Calculated properties

According to constrained RPA (on r2SCAN's bands without spin), trigonal BaRuTeO6 [P312, #149] (bands: r2scan) has a constrained-RPA on-site interaction U for the frontier d manifold of 3.1 eV, an on-site exchange interaction J of the frontier d bands in the constrained random-phase approximation of 0.28 eV, a correlation strength U/W of the frontier d bands from constrained RPA of 2.52 and a ratio (cost of electron transfer between two ions)/(orbital broadening by hopping) of 3.35.